First-principles data

## rubidium lead protactinium oxide Rb₃Pb₂PaO₆ (space group P3̄m1)
r²SCAN results
nearest neighbours (Pb–O): 2.17 Å
nearest neighbours (Pa–O): 2.18 Å
nearest neighbours (Rb–O): 2.99 Å

## Sr2Ca2Au3 (space group R-3m)
r²SCAN results
nearest neighbours (Ca–Au): 3.11 Å
nearest neighbours (Sr–Au): 3.18 Å

## SrYNi2In4 (space group Amm2)
r²SCAN results
nearest neighbours (Ni–In): 2.65 Å
nearest neighbours (Y–Ni): 2.97 Å
nearest neighbours (Sr–Ni): 2.98 Å

## intermetallic Sr₈PdPt₂ (space group C2/m)
r²SCAN results
nearest neighbours (Sr–Pd): 2.97 Å
nearest neighbours (Sr–Pt): 3.05 Å

## intermetallic MgHfIr₄Zn₂ (space group P4/mmm)
r²SCAN results
nearest neighbours (Ir–Zn): 2.65 Å
nearest neighbours (Mg–Ir): 2.65 Å
nearest neighbours (Hf–Ir): 2.70 Å

## Mn₃GeC (space group I4/mcm)
r²SCAN results
nearest neighbours (Mn–C): 1.95 Å
nearest neighbours (Mn–Ge): 2.45 Å

## lithium uranium iodide Li₂UI₆ (space group P3̄1m)
r2SCAN+rVV10 results
nearest neighbours (Li–I): 2.99 Å
nearest neighbours (U–I): 3.01 Å

## Rb3K(O2)4 (space group I-42m)
r²SCAN results
nearest neighbours (O–O): 1.34 Å
nearest neighbours (K–O): 2.74 Å
nearest neighbours (Rb–O): 2.84 Å

## InNa₂SbSe₄ (space group P2/m)
r2SCAN+rVV10 results
nearest neighbours (In–Se): 2.79 Å
nearest neighbours (Sb–Se): 2.87 Å
nearest neighbours (Na–Se): 2.96 Å

## uranium chromium carbide UCr₄C₄ (space group I4/m)
r²SCAN results
nearest neighbours (Cr–C): 1.94 Å
nearest neighbours (U–C): 2.57 Å

## cesium protactinium uranium selenide Cs₃PaU₂Se₆ (space group C2/m)
r2SCAN+rVV10 results
nearest neighbours (Pa–Se): 2.92 Å
nearest neighbours (U–Se): 2.96 Å
nearest neighbours (Cs–Se): 3.55 Å

## barium gadolinium fluoride BaGdF₅ (space group C2/c)
r²SCAN results
nearest neighbours (Gd–F): 2.28 Å
nearest neighbours (Ba–F): 2.69 Å

## Mg3RuPd2In3 (space group P-62m)
r²SCAN results
nearest neighbours (Ru–In): 2.71 Å
nearest neighbours (Pd–In): 2.77 Å
nearest neighbours (Mg–Pd): 2.89 Å

## sodium yttrium gallium iodide Na₂YGaI₆ (space group R3)
r2SCAN+rVV10 results
nearest neighbours (Y–I): 3.02 Å
nearest neighbours (Na–I): 3.13 Å
nearest neighbours (Ga–I): 3.17 Å

## C20H26MnN4O12S2 (space group P-1)
r2SCAN+rVV10 results
nearest neighbours (H–O): 0.97 Å
nearest neighbours (N–H): 1.06 Å
nearest neighbours (H–C): 1.08 Å
nearest neighbours (N–C): 1.34 Å
nearest neighbours (C–C): 1.38 Å
nearest neighbours (O–S): 1.48 Å

## C₁₅H₂₁N₂P (space group P1̄)
r2SCAN+rVV10 results
nearest neighbours (H–N): 1.02 Å
nearest neighbours (C–H): 1.08 Å
nearest neighbours (C–N): 1.36 Å
nearest neighbours (P–N): 1.59 Å

## lithium thallium hafnium fluoride LiTlHfF₆ (space group P3̄1c)
r²SCAN results
nearest neighbours (Hf–F): 2.00 Å
nearest neighbours (Li–F): 2.04 Å
nearest neighbours (Tl–F): 2.81 Å

## lanthanum copper aluminum germanide La₂Cu₄AlGe₃ (space group P4̄m2)
r²SCAN results
nearest neighbours (Cu–Ge): 2.46 Å
nearest neighbours (Cu–Al): 2.50 Å
nearest neighbours (La–Ge): 3.19 Å

## SnKAsS₅ (space group Pbam)
r2SCAN+rVV10 results
nearest neighbours (S–S): 2.03 Å
nearest neighbours (As–S): 2.23 Å
nearest neighbours (Sn–S): 2.50 Å
nearest neighbours (K–S): 3.13 Å

## NH₄CsI₂ (space group I4₁/amd)
r2SCAN+rVV10 results
nearest neighbours (N–H): 1.03 Å
nearest neighbours (H–I): 2.91 Å
nearest neighbours (Cs–I): 3.73 Å

## copper indium titanium sulfide Cu₃InTiS₄ (space group P2₁/m)
r²SCAN results
nearest neighbours (Ti–S): 2.23 Å
nearest neighbours (Cu–S): 2.27 Å
nearest neighbours (In–S): 2.89 Å

## cesium uranium neptunium sulfide Cs₄U₃NpS₁₂ (space group Im3̄m)
r2SCAN+rVV10 results
nearest neighbours (U–S): 2.55 Å
nearest neighbours (Np–S): 2.67 Å
nearest neighbours (Cs–S): 3.69 Å

## Na₅CuO₅C (space group Pmm2)
r²SCAN results
nearest neighbours (C–O): 1.29 Å
nearest neighbours (Cu–O): 1.79 Å
nearest neighbours (Na–O): 2.22 Å

## niobium sulfide Nb₇S₈ (space group P3m1)
r²SCAN results
nearest neighbours (Nb–S): 2.48 Å

## C15 Rh₂Ca
r²SCAN results
nearest neighbours (Rh–Rh): 2.65 Å
nearest neighbours (Ca–Rh): 3.11 Å

## intermetallic FeIr₂ (space group C2/m)
r²SCAN results
nearest neighbours (Fe–Ir): 2.62 Å

## intermetallic CrPt₆Cu (space group P4/mmm)
r²SCAN results
nearest neighbours (Cr–Pt): 2.74 Å
nearest neighbours (Pt–Cu): 2.74 Å
nearest neighbours (Pt–Pt): 2.74 Å

## CuSbS2 (space group Cc)
r²SCAN results
nearest neighbours (Cu–S): 2.20 Å
nearest neighbours (Sb–S): 2.46 Å

## Na2LaNdSe4 (space group P2/m)
r2SCAN+rVV10 results
nearest neighbours (Nd–Se): 2.96 Å
nearest neighbours (La–Se): 3.00 Å
nearest neighbours (Na–Se): 3.03 Å

## C24H20FeN10O2 (space group P-1)
r2SCAN+rVV10 results
nearest neighbours (O–H): 0.99 Å
nearest neighbours (C–H): 1.08 Å
nearest neighbours (C–N): 1.17 Å
nearest neighbours (C–C): 1.38 Å
nearest neighbours (Fe–O): 2.06 Å

## Fr₈I₃Br₄ (space group C2/m)
r2SCAN+rVV10 results
nearest neighbours (Fr–Br): 3.70 Å
nearest neighbours (Fr–I): 3.80 Å

## Mg(HSO₄)₂·H₂O (space group P2₁/c)
r2SCAN+rVV10 results
nearest neighbours (H–O): 0.97 Å
nearest neighbours (S–O): 1.45 Å
nearest neighbours (Mg–O): 2.04 Å